Simulation summary

When Fe5Ni4 [I4/mmm, #139] is calculated with r2SCAN, the D_calc is 8.41 g/cc, the decomposition energy (negative if stable) is 43 meV/atom, the crystal binding energy relative to isolated atoms is 4.70 eV atom⁻¹ and the total DOS at the Fermi energy is 0.44 per eV per atom. When Ta3Zn3N [Fd-3m] is calculated with the Boltzmann equation for a metal (on r2SCAN's electron-phonon coupling, with PBEsol's spin-orbit correction), the electron λ_mfp (300 K, r2SCAN, any SOC correction applied) is 1.2 nm, the phonon-limited electrical resistivity at 300 K is 327.86 uOhm cm, the line resistivity at 8 nm linewidth and 300 K (square cross-section, r2SCAN with any spin-orbit coupling correction) is 362.7 uOhm cm, the Drude relaxation time at 300 K (r2SCAN, with any spin-orbit correction) is 4.8 fs, the maximum-to-minimum directional resistivity ratio from r2SCAN with any spin-orbit coupling correction is 1.00 and the lowest principal value of ρe-ph at 300 K from r2SCAN with any correction for spin-orbit interaction is 327.86 uOhm cm.